| Formula | Space group | System | Theory | Remark | Result |
|---|---|---|---|---|---|
| LuPdIn | P-62m, no. 189 | r2SCAN-relaxed structure | LAK | - | G/A (ballistic) across (0001) 0.627 ×10¹⁵ S/m²; G/A (ballistic) across (10-10) 0.338 ×10¹⁵ S/m²; G/A (ballistic) across (11-20) 0.347 ×10¹⁵ S/m²; G/A (ballistic) across (10-11) 0.609 ×10¹⁵ S/m² |
| LaNi2Si2 | I4/mmm, no. 139 | r2SCAN-relaxed structure | HSE06 | - | G/A (ballistic) across (001) 0.674 ×10¹⁵ S/m²; G/A (ballistic) across (100) 0.605 ×10¹⁵ S/m²; G/A (ballistic) across (110) 0.582 ×10¹⁵ S/m²; G/A (ballistic) across (101) 0.655 ×10¹⁵ S/m²; G/A (ballistic) across (111) 0.613 ×10¹⁵ S/m² |
| LuNiC2 | Amm2, no. 38 | - | LAK | not checked against measurements; the lattice has imaginary phonons at 295 K in one or more functionals | G/A (ballistic) across (001) 0.155 ×10¹⁵ S/m²; G/A (ballistic) across (100) 0.584 ×10¹⁵ S/m²; G/A (ballistic) across (010) 0.265 ×10¹⁵ S/m²; G/A (ballistic) across (110) 0.469 ×10¹⁵ S/m²; G/A (ballistic) across (101) 0.509 ×10¹⁵ S/m²; G/A (ballistic) across (011) 0.230 ×10¹⁵ S/m² |
| Zr2Ni3Si4 | Cmce, no. 64 | r²SCAN geometry, a < c < b setting | r2SCAN + SOC | - | G/A (ballistic) across (111) 0.408 ×10¹⁵ S/m² |